Simulation summary

According to ωB97X-D3(BJ), the product complex of the gas-phase reaction MoCl5 + Si(OH)(NH2)3 → Mo(OSi(NH2)3)Cl4 + HCl (doublet; second reactant: a molecular model of a silanol on nitride; surface modeled: silicon nitride) has a hydrogen–chlorine distance for the bond that the reaction forms of 1.30 Å and a H–Cl Mayer BO (bond made in the reaction) of 0.92.
According to ωB97X-D3(BJ), the product complex in the In(SiH3)Cl2 + HCl silylation channel of the gas-phase InCl3 + SiH4 reaction (calculated as a singlet) has a hydrogen–chlorine distance for the bond that the reaction forms of 1.29 Å and a H–Cl Mayer BO (bond made in the reaction) of 0.92.
At the ωB97X-D3(BJ) level, the transition state of the gas-phase reaction SiCl(CH3)3 + cyclo[NHSiH2NHSiH2] → Si(CH3)3(cyclo[NSiH2NHSiH2]) + HCl (singlet path; second reactant: a molecular model of a silazane ring of two Si; surface modeled: silicon nitride) shows an interatomic distance R(H-Cl) of the incipient bond of 2.17 Å and a MBO of the forming H–Cl bond of 0.10.
According to ωB97X-D3(BJ), the saddle point for the gas-phase InCl3 + HI → InCl2I + HCl protonolysis reaction (reaction path with spin multiplicity 1) has an interatomic distance R(H-Cl) of the incipient bond of 1.73 Å and a MBO of the forming H–Cl bond of 0.30.